Calculated properties

We ran LC-ωPBE-D3(BJ)/SMD//B3LYP-D4 on the aqueous Si(OH)2F-OSiH3 + HF reaction (Si–O cleavage, SiO2 cluster model) (no further explicit waters, etchant at 1 mol/L, an alternative to the lowest path found, associative path) (remark: this method missed its lab check; the vibrations don't confirm a saddle) and found that its Gibbs free energy barrier at 25 °C (largest rise from the reactants or any preceding minimum) is 99.0 kJ/mol. When the aqueous cleavage of the Si-O bond of Si(OH)2F-OSi(OH)3 (a cluster model of SiO2) by HO2⁻ (keeping its O-O bond) (3 further explicit waters, etchant at 1 mol/L, associative path) is calculated with PBE0-D3(BJ)/SMD//B3LYP-D4 (remark: this method missed its lab check), the Gibbs free energy barrier at 25 °C (largest rise from the reactants or any preceding minimum) is 58.7 kJ/mol and the log10(k_Eyring/s⁻¹) per bond at 25 °C with 1 mol/L etchant is 2.5.